{"formula": "amorphous Si3N4 with 4.3 NH2 and 4.3 NH per nm²", "case": "(cyclopentadienyl)trimethoxohafnium adsorbed on a full inhibitor layer of acetylacetone (enol) (bound by Hacac + NH2* → C5H7O2* + NH3; 3.4 per nm²), 1.16 nm² cell", "xc": "transition-state theory on HSE06-D3(BJ)//r²SCAN+rVV10", "remark": "not checked against measurements; one patch of a glass that a learned potential made; the slab has a lower form; with estimated vibrations", "activation energy for molecular desorption from the Arrhenius equation at 250 °C [eV]": 0.76, "log10 of the molecular desorption rate constant in s⁻¹ at 150 °C": 9.2, "log10 of the molecular desorption rate constant in s⁻¹ at 250 °C": 11.0, "log10 of the molecular desorption rate constant in s⁻¹ at 350 °C": 12.1}
{"formula": "amorphous Al₂O₃ with 7.2 OH per 100 Å² of surface", "case": "tetrakis(dimethylamido)titanium adsorbed, 1.11 nm² of surface per supercell", "xc": "transition-state theory on r²SCAN+rVV10", "remark": "not checked against measurements; one patch of a glass that a learned potential made; the slab has a lower form", "activation energy for molecular desorption from the Arrhenius equation at 250 °C [eV]": 1.44, "log10 of the desorption prefactor of the molecularly adsorbed species in s⁻¹ at 250 °C": 22.3, "log10 of the molecular desorption rate constant in s⁻¹ at 150 °C": 5.2, "log10 of the molecular desorption rate constant in s⁻¹ at 250 °C": 8.5, "log10 of the molecular desorption rate constant in s⁻¹ at 350 °C": 10.7, "log10 of the molecular desorption rate constant in s⁻¹ at 450 °C": 12.3}
{"formula": "amorphous SiO₂ with 4.1 OH per 100 Å² of surface", "case": "tetrakis(dimethylamido)hafnium adsorbed on a full inhibitor layer of benzotriazole (bound by benzotriazole + OH* → C6H4N3* + H2O; 2.1 per nm²), less one molecule per cell,, 1.45 nm² of surface per supercell", "xc": "transition-state theory on ωB97M-V//r²SCAN+rVV10", "remark": "not checked against measurements; one patch of a glass that a learned potential made; the reference layer relaxed to a lower form; the slab has a lower form; with estimated vibrations", "activation energy for molecular desorption from the Arrhenius equation at 250 °C [eV]": 1.03, "log10 of the molecular desorption rate constant in s⁻¹ at 150 °C": 8.5, "log10 of the molecular desorption rate constant in s⁻¹ at 250 °C": 10.9, "log10 of the molecular desorption rate constant in s⁻¹ at 350 °C": 12.5}
{"formula": "W (110), bare", "case": "dichlorobis(cyclopentadienyl)hafnium adsorbed on a full inhibitor layer of bis(dimethylamino)dimethylsilane (bound by SiMe2(NMe2)2 → SiC4H12N* + C2H6N*; 1.3 per nm²), less one molecule per cell,, 1.48 nm² of surface per supercell", "xc": "transition-state theory on rev-vdW-DF2//r²SCAN+rVV10", "remark": "not checked against measurements; with estimated vibrations", "activation energy for molecular desorption from the Arrhenius equation at 250 °C [eV]": 1.70, "log10 of the molecular desorption rate constant in s⁻¹ at 150 °C": -1.6, "log10 of the molecular desorption rate constant in s⁻¹ at 250 °C": 2.3, "log10 of the molecular desorption rate constant in s⁻¹ at 350 °C": 5.0}
{"formula": "hydroxylated monoclinic ZrO2(-111), with 4.5 bridging OH per nm²", "case": "bis(cyclopentadienyl)ruthenium adsorbed, 1.33 nm² cell", "xc": "transition-state theory on r²SCAN+rVV10", "remark": "not checked against measurements", "activation energy for molecular desorption from the Arrhenius equation at 250 °C [eV]": 0.77, "log10 of the desorption prefactor of the molecularly adsorbed species in s⁻¹ at 250 °C": 16.6, "log10 of the molecular desorption rate constant in s⁻¹ at 150 °C": 7.5, "log10 of the molecular desorption rate constant in s⁻¹ at 250 °C": 9.3, "log10 of the molecular desorption rate constant in s⁻¹ at 350 °C": 10.4, "log10 of the molecular desorption rate constant in s⁻¹ at 450 °C": 11.3}
{"formula": "Cu (111), bare", "case": "bis(cyclopentadienyl)cobalt adsorbed on a full inhibitor layer of aniline (bound by aniline → C6H6N* + ½ H2; 5.4 per nm²), 1.48 nm² of surface per supercell", "xc": "transition-state theory on rev-vdW-DF2//r²SCAN+rVV10", "remark": "not checked against measurements; with estimated vibrations", "activation energy for molecular desorption from the Arrhenius equation at 250 °C [eV]": 0.50, "log10 of the molecular desorption rate constant in s⁻¹ at 150 °C": 10.5, "log10 of the molecular desorption rate constant in s⁻¹ at 250 °C": 11.7, "log10 of the molecular desorption rate constant in s⁻¹ at 350 °C": 12.4}
{"formula": "Ru (0001), bare", "case": "isopropoxodimethylaluminium adsorbed on a full inhibitor layer of aniline (bound by aniline → C6H6N* + ½ H2; 1.9 per nm²), less one molecule per cell,, 1.57 nm² of surface per supercell", "xc": "transition-state theory on r²SCAN+rVV10", "remark": "not checked against measurements; with estimated vibrations", "activation energy for molecular desorption from the Arrhenius equation at 250 °C [eV]": 2.49, "log10 of the desorption prefactor of the molecularly adsorbed species in s⁻¹ at 250 °C": 19.6, "log10 of the molecular desorption rate constant in s⁻¹ at 150 °C": -10.1, "log10 of the molecular desorption rate constant in s⁻¹ at 250 °C": -4.4, "log10 of the molecular desorption rate constant in s⁻¹ at 350 °C": -0.5}
{"formula": "bare TiN(100)", "case": "MoO2Cl2 adsorbed on a full inhibitor layer of HCOOH (bound by HCOOH → CHO2* + ½ H2; 5.6 per nm²), 1.78 nm² cell", "xc": "transition-state theory on optB88-vdW//r²SCAN+rVV10", "remark": "not checked against measurements; with estimated vibrations", "activation energy for molecular desorption from the Arrhenius equation at 400 °C [eV]": 0.48, "log10 of the molecular desorption rate constant in s⁻¹ at 250 °C": 11.8, "log10 of the molecular desorption rate constant in s⁻¹ at 400 °C": 12.9}
{"formula": "amorphous TiO₂ with 4.1 OH per 100 Å² of surface", "case": "MoO2Cl2 adsorbed on a full inhibitor layer of acetic acid (bound by AcOH + OH* → C2H3O2* + H2O; 4.1 per nm²), less one molecule per cell,, 1.46 nm² of surface per supercell", "xc": "transition-state theory on r²SCAN+rVV10", "remark": "not checked against measurements; one patch of a glass that a learned potential made; with estimated vibrations", "activation energy for molecular desorption from the Arrhenius equation at 400 °C [eV]": 0.98, "log10 of the desorption prefactor of the molecularly adsorbed species in s⁻¹ at 400 °C": 17.9, "log10 of the molecular desorption rate constant in s⁻¹ at 250 °C": 8.4, "log10 of the molecular desorption rate constant in s⁻¹ at 400 °C": 10.5, "log10 of the molecular desorption rate constant in s⁻¹ at 550 °C": 11.8}
{"formula": "amorphous HfO₂ with 6.7 OH per 100 Å² of surface", "case": "tetrakis(dimethylamido)hafnium adsorbed on a full inhibitor layer of acetylacetone (enol) (bound by Hacac + OH* → C5H7O2* + H2O; 3.3 per nm²), less one molecule per cell,, 1.19 nm² of surface per supercell", "xc": "transition-state theory on HSE06-D3(BJ)//r²SCAN+rVV10", "remark": "not checked against measurements; one patch of a glass that a learned potential made; with estimated vibrations", "activation energy for molecular desorption from the Arrhenius equation at 250 °C [eV]": 0.71, "log10 of the molecular desorption rate constant in s⁻¹ at 150 °C": 10.7, "log10 of the molecular desorption rate constant in s⁻¹ at 250 °C": 12.3}
{"formula": "Mo (110), bare", "case": "tetrakis(dimethylamido)molybdenum adsorbed on a full inhibitor layer of acetylacetone (enol) (bound by Hacac → C5H7O2* + ½ H2; 3.3 per nm²), 1.54 nm² of surface per supercell", "xc": "transition-state theory on r²SCAN+rVV10", "remark": "not checked against measurements; with estimated vibrations", "activation energy for molecular desorption from the Arrhenius equation at 250 °C [eV]": 0.62, "log10 of the desorption prefactor of the molecularly adsorbed species in s⁻¹ at 250 °C": 18.6, "log10 of the molecular desorption rate constant in s⁻¹ at 150 °C": 11.3, "log10 of the molecular desorption rate constant in s⁻¹ at 250 °C": 12.7}